| compound | system | method | remark | result |
|---|---|---|---|---|
| am-InGaZnO₄ | Zn atom (bonded to 4 O; 3.07 Å from the defect) at an O vacancy (charge 0; the missing O was bonded to 1 In, 1 Ga and 1 Zn; nearest metals In at 1.6 Å, Ga at 1.6 Å, Zn at 2.7 Å, Zn at 3.1 Å and Ga at 3.4 Å) | DFT (r2SCAN) | such values missed their lab check; a learned potential made the glass | ⁶⁷Zn NMR quadrupolar coupling parameter C_Q -25.5 MHz; η (EFG) 0.58 |
| SnCl4 adsorbed on amorphous SiO2 with 4.1 OH per nm² | coverage 0.69 per nm², intact | RPBE-D3//r2SCAN+rVV10 | the same calculation in r2SCAN+rVV10 missed its lab check; one small patch, and a learned potential made the glass; the surface is metastable, as it has a lower form | E_slab+ads − E_slab − E_ads,free -0.62 eV |